Computed values

With PBEsol, we obtain for orthorhombic Cu3Zn5 in Cmmm a wavenumber of the lowest-lying optical phonon at the Brillouin zone centre (negative if imaginary) of 85.38 cm-1, a dimensionless electron–phonon coupling λel-ph of 0.263 and an electron mean free path at 300 K of 23.05 nm.

With HSE06, we obtain for cubic Ba2HfTaO6 in Fm-3m a wavenumber of the lowest-lying optical phonon at the Brillouin zone centre (negative if imaginary) of 110.5 cm-1.

Calculations on Cd3ZnTe4 in P3m1 with Stillinger-Weber (force field) yield a wavenumber of the lowest-lying optical phonon at the Brillouin zone centre (negative if imaginary) of 34.41 cm-1.

Calculations on orthorhombic V3Zn in Cmmm with SevenNet-l3i5 (machine-learned potential) yield a wavenumber of the lowest-lying optical phonon at the Brillouin zone centre (negative if imaginary) of 70.11 cm-1.